Computed values

[hybrid DFT (HSE06)] Mg2Hg6SeSTe6 [Pm] (remark: doubtful: it includes the strain energy of another functional's geometry): mixing enthalpy with respect to R3m MgHg3SeTe3 and R3m MgHg3STe3 = -0.885 meV/atom